DFT results

At the r2SCAN+rVV10 level, a free-standing (01-11) film of 8 cation layers cut from hexagonal (P-3m1) La2O3 (indexed on a 3.9 × 3.9 × 6.1 Å cell, bare) (remark: not checked against measurements) shows a tensile surface stress along the 3.93 Å in-plane lattice vector (compression negative) of 1.99 N/m, a surface stress in the in-plane direction orthogonal to the 3.93 Å edge of the surface cell (positive values tensile) of 1.12 N/m and an absolute shear surface stress along the 3.93 Å lattice vector of 0.01 N/m.